Computed values

At the PBE0-D3(BJ)/SMD//B3LYP-D4 level, the aqueous cleavage of the Si-Sb bond of SiH2(OH)-SbH2 (a cluster model of antimony-doped silicon) by acid hydrolysis with H3O⁺ (plus 3 explicit H2O, etchant conc. 1 M, proceeding associatively) (remark: this method missed its lab check; probably too high, as the hydronium must stay beside the bond) shows a free energy of activation ΔG_act (25 °C, max. rise from reactants or any prior minimum) of 104.9 kJ mol⁻¹ and a log10 of the Eyring rate constant per bond (s⁻¹) at 25 °C and 1 M etchant of -5.6.
At the transition-state theory with Eckart tunneling on r²SCAN-D4//ωB97X-D3(BJ) level, the gas-phase oxidative addition Cu(hfac) + CH3OH → CuH(CH3O)(hfac) (hfac: hexafluoroacetylacetonate) (remark: the same calculation in ωB97M-V missed its lab check on rates; in ωB97M-V at 300 °C it's limited by the product's own Gibbs energy, so only an upper bound; a species has a lower, rearranged form; may be far slower at low pressure) shows a common logarithm of the high-pressure limiting rate coefficient in cm³ molecule⁻¹ s⁻¹ at 100 °C of -20.4, a common logarithm of the high-pressure limiting rate coefficient in cm³ molecule⁻¹ s⁻¹ at 200 °C of -19.2, a common logarithm of the high-pressure limiting rate coefficient in cm³ molecule⁻¹ s⁻¹ at 300 °C of -18.4 and a common logarithm of the high-pressure limiting rate coefficient in cm³ molecule⁻¹ s⁻¹ at 400 °C of -17.8.
According to rev-vdW-DF2, Cu diffusion along the coincidence interface of Ru(0001) with two sheets of graphene (matched at 13:16 surface cells, rotated by 13.9°, graphene strained by -1% and -1%) (remark: the same calculation in r2SCAN missed its lab check; an idealized interface) has an energy of the segregated solute minus that at its most stable site in bulk Ru of -1.00 eV.
According to r2SCAN, an O atom (bonded to 2 In and 2 Ga; 3.99 Å from the defect) at interstitial H (charge +1; as a hydroxyl; nearest metals Ga at 2.2 Å, In at 2.6 Å, In at 3.0 Å, Ga at 3.1 Å and In at 3.2 Å) in amorphous In-Ga oxide (In:Ga = 3:1) (remark: not checked against measurements; a learned potential made the glass; without the cell's charged background, about 0.2 eV higher per unit of positive charge; with the core hole its sign may differ) has an initial-state O 1s core-level binding energy shift relative to the O average in the defect-free film of 0.47 eV and a defect-induced initial-state shift in the O 1s binding energy of the same atom of -0.01 eV.
According to HISS, an O vacancy holding one H in amorphous In-Ga-Mg oxide (In:Ga:Mg = 1:1:1) (remark: a learned potential made the glass; not checked against measurements) has a site-to-site spread (SD) of the lowest single-jump barrier, metal-site H to OH, q = +1 of 0.36 eV and a standard deviation of the minimum single-jump activation energy across sites (H hopping among metals, charge +1) of 0.69 eV.
According to DD-PBE0 on HSE06 geometries, a N–Zr defect pair (N_O–Zr_Al) in alpha-Al2O3 (R-3c) (charge -1, spin 1/2, about C1 symmetry, nucleus: O with 3 Al at 1.80 to 1.95 Å and 1 Zr at 2.09 Å, 2.09 Å from the atom with the most spin) has an isotropic part of the ¹⁷O hyperfine tensor of -1.24 MHz, a ¹⁷O anisotropic HFCC A_aniso (A∥ = A_iso + 2A_aniso) of -6.43 MHz, a ¹⁷O quadrupole coupling constant of 2.29 MHz and a Voronoi spin population of the atom of 0.070 electrons.
According to HSE06 on r²SCAN geometries, an O atom (bonded to 3 Ga; 2.69 Å from the defect) at an O vacancy holding two H (charge 0; as two H on metals; the missing O was bonded to 1 In and 2 Ga; nearest metals Ga at 2.0 Å, In at 2.0 Å, Ga at 2.4 Å, Ga at 3.0 Å and Ga at 3.2 Å) in amorphous ternary oxide containing indium and gallium in a mole ratio of 1 to 5 (remark: such values missed their lab check; a learned potential made the glass) has a ¹⁷O quadrupolar coupling constant C_Q of 5.77 MHz.
According to HSE06 ΔSCF on r²SCAN+rVV10 geometries, an O atom (bonded to C and Si; one of 3 alike) of intact adsorbed Si(OEt)4 on dried amorphous SiO2 substrate with exposed, strained silicon sites and 1.4 × 10¹⁴ free OH groups per cm² (coverage 0.69 × 10¹⁴ cm⁻²) (remark: not checked against measurements; one small patch, and a learned potential made the glass; the surface is metastable, as it has a lower form; at best metastable, as a reacted form is lower) has an O 1s binding energy shift vs. O bound to C and Si in gaseous Si(OEt)4 of 1.17 eV.
At the LDA level, La/Ta co-substituted Pca2₁ ZrO2 (La on 6.25% of cation sites, Ta on 6.25% of cation sites) (film orientation (001), biaxial strain -2%, one Zr28La2Ta2O64 SQS, switching path: uniform, via tetragonal) (remark: not checked against measurements) shows a ferroelectric switching barrier of 20.9 meV per formula unit, an energy difference between the reversed and initial states at fixed dopant positions of -7.2 meV per formula unit and a spontaneous polarisation along c, taken as half the switched charge of 57.7 μC cm⁻².
According to ωB97M-V//r²SCAN+rVV10, the reaction O-H* + O-AlMeCl* → (O)2AlCl* + CH4 (later ligand exchange; following O-H* + AlMe2Cl → O-AlMeCl* + CH4; the grafted Al is bonded to one O and one OH of the surface) on hydroxylated hexagonal La2O3(0001) surface with 10.0 OH/nm² (1.20 nm² surface cell) (remark: r2SCAN+rVV10 missed its lab check on barriers) has an activation barrier of 2.11 eV and a backward barrier from the adsorbed products of 1.04 eV.
At the r2SCAN level, interfacial Co in the Ir(111)/Si3N4(0001) coincidence interface (beta polymorph of Si3N4) (1.60 nm² of interface per solute atom, surface cell ratio 25:3, relative rotation 30°, residual Si3N4 strain 3.2% / 3.2%) (remark: this method missed its lab check; an idealized interface, with no sites tried inside the Si3N4; the fracture surfaces are metastable) shows a Rice-Wang change in work of separation per solute atom, solute on the Ir fracture surface (negative if embrittling) of 0.12 eV and a work of separation with solute minus that without, per area (solute on the Ir side of the fracture) of 0.01 J/m^2.
According to LC-ωPBE, an arsenic dangling bond backed by two Ga atoms and one As atom, near an Al2O3/GaAs(001) (As-terminated) interface (1.2 Å into the GaAs from interface 1, the upper As-terminated (001) face of GaAs against Al2O3, total charge 0, reaction: among the atoms of As• + HCl, a step that breaks Cl-H and forms As-H) (remark: one path at one site in one model; a more direct path may be much lower; not checked against measurements) has an energy of the transition state relative to the neutral passivated site alone and a free H atom of -0.97 eV.
At the rev-vdW-DF2 level, the reaction CH2CHC* → CHCHC* + H* on Si/Ti-terminated Ti5Si3(0001) (remark: not checked against measurements; the program warned about an electronic state) shows a reaction energy for separately adsorbed reactants and products of -1.35 eV.
At the RPBE//r²SCAN+rVV10 level, the reaction N-H* + Ga(NMe2)3 → N-Ga(NMe2)2* + HNMe2 (first ligand exchange) on GaN(10-10) fully covered by NH2 on the top Ga sites and H on the top N sites, one per site (0.99 nm² surface cell) (remark: r2SCAN+rVV10 missed its lab check on barriers; the path ends above the lowest product, and the step's own rise may be far lower) shows an overall energy barrier including desorption (largest rise from any state to a later one) of 1.59 eV.
According to rev-vdW-DF2, atomic Ir adsorbed on Ir(111) precovered with 5.8 N per nm² (1.03 nm² cell) has a Bader net charge Q_ads of 0.55 e, an adsorbate-induced work function change of -0.44 eV and a harmonic ν_max of the adsorbate of 193 cm⁻¹.
At the DD-r²SCAN + one-dimensional multiphonon theory with HSE06 coupling level, an Al–vacancy defect pair (Al_Zn–V_In) in monoclinic ZnGaInO4 (P2/m) (cation-ordered structure, In site coordinated by 6 O, average distance 2.19 Å, total magnetic moment 1 μB for q = -1 and 0 μB for q = -2) (remark: from an extrapolated curve; such values missed their lab check badly, and real capture can be far faster) shows a direct multiphonon hole capture cross-section at 300 K, charge state -2 of 3.5e-15 cm².
At the PBEsol on HSE06 geometries level, a substitutional Cu impurity at the Ga site (Cu_Ga) in zinc blende GaP (F-43m) (charge 0, spin 1, about C3v symmetry, nucleus: Ga with 4 P at 2.34 to 2.37 Å, 3.8 Å from the atom with the most spin, mean of 3 alike) (remark: sensitive to the k-mesh; rough, as it's sensitive to the k-mesh; the isotropic part lacks core polarization) shows an A_iso(⁶⁹Ga) of 5.28 MHz and an axial hyperfine coupling constant b of ⁶⁹Ga (with A∥ = a + 2b) of 2.22 MHz.
According to HSE06-D3(BJ)//r²SCAN+rVV10, the etch step Cl(g) → Cl (on its neighbour Si), with the surface's Si-Si parted (the first reaction of Cl• near the C-Si back bond of (*Si)2CCl2; once the site has reacted with 1 Cl2; C in place of the reacting Si atom) on silicon (100)-(2×1) with a single chlorine on each dimer atom (1.18 nm² surface cell) (remark: this method missed its lab check on barriers; a lower path may exist; another bond may react more easily; includes the strain of a crowded layer; its electronic state is in doubt; semilocal DFT tends to lower or remove radicals' barriers; the etchant has already bound at the start; the path was followed in a higher electronic state; the saddle may be that of another motion; without the halogen atom's spin-orbit coupling) has an E_TS − E_separated reactants of -0.14 eV.
At the RPBE at r²SCAN's lattice level, a F–Si defect pair (F_O–Si_Y) in C-type Y2O3 (defect charge -1, C1 point symmetry) shows an average Si–O bond length over 2 bonds to the defect Si of 1.729 Å and an average F–Y bond length over 2 bonds to the defect F of 2.204 Å.
According to HSE06 ΔSCF, a Si atom (bonded to 1 O at 1.62 Å, 1 N at 1.75 Å and 2 Si at 2.30 to 2.39 Å; 1.8 Å from the defect's centre; 0.8 Å into the Si0.75Ge0.25 from the interface) at an N dangling bond (backed by two Si) (charge 0; spin moment 1 μB; 0.2 Å into the Si0.75Ge0.25 from the interface) in a stack of nitrided SiO2 on Si0.75Ge0.25(110) biaxially strained to Si (remark: atoms' shifts narrowly missed their lab check; one small model of the interface; the mean of any spin-split line; the defect has rebonded away from its first site; the frozen core made Si's shifts 12% too large in test molecules) has a Si 2p core-level shift (CLS) referenced to the same atom in the defect-free cell of 0.77 eV.
According to DD-r²SCAN, C in an interstitial position (C_i) in monoclinic ZrO2 (net spin moment: 0 μB for charge 0, 1 μB for charge -1, metastable defect configuration for charge 0) (remark: one charge is never the lowest (negative U)) has a total mass-weighted distortion ΔQ (0/-1) of 2.80 amu^½ Å and a largest single-atom relaxation between charge states 0 and -1 of 0.42 Å.
According to rev-vdW-DF2, SiH3CH3 adsorbed on the mixed cobalt/silicon-terminated (100) face of CoSi already covered with 4.3 PF3 species per square nanometer (surface cell area 1.17 nm²) has a Bader net charge Q_ads of 0.10 e, an adsorbate-induced work function change of -0.27 eV and a harmonic ν_max of the adsorbate of 3055 cm⁻¹.
According to harmonic transition-state theory on optB88-vdW//rev-vdW-DF2, the loss of Cl from Al(CH3CH(CH2)CH3)3Cl* to form Al(CH3CH(CH2)CH3)3* + Cl* on the IrAl(110) facet with a mixed aluminum–iridium top layer (remark: the same calculation in rev-vdW-DF2 missed its lab check on barriers; a bond is so stretched that an adsorbate may be little more than its pieces; the saddle has no imaginary mode on a rigid slab; the barrier may be too low, as DFT didn't follow the whole path) has a log10 of the forward rate constant in s⁻¹ at 200 °C of 8.3, a log10 of the forward rate constant in s⁻¹ at 300 °C of 9.2 and a log10 of the forward rate constant in s⁻¹ at 400 °C of 9.8.
According to PBEsol on HSE06 geometries, an O vacancy with added Cl (charge +1; 2.5 Å into the bixbyite In2O3 from the interface; nearest its centre are Cl at 0.0 Å, In at 2.4 Å and In at 2.5 Å) in a stack of Al2O3 (amorphous) on In2O3(001) (bixbyite) (remark: atoms' shifts narrowly missed their lab check; one small model of the interface; includes a wider rearrangement of the stack) has a defect-induced In 3d BE shift in the initial-state approximation (one atom, 2.4 Å from the defect center) of 0.32 eV, an initial-state ΔBE(In 3d) due to the defect (avg. of 2 atoms, 2.5 Å from defect center) of 0.54 eV, a defect-induced O 1s BE shift in the initial-state approximation (one atom, 2.7 Å from the defect center) of -0.04 eV, a defect-induced In 3d BE shift in the initial-state approximation (one atom, 2.8 Å from the defect center) of 0.19 eV, a defect-induced O 1s BE shift in the initial-state approximation (one atom, 2.8 Å from the defect center) of 0.32 eV and a defect-induced O 1s BE shift in the initial-state approximation (one atom, 2.9 Å from the defect center) of -0.39 eV.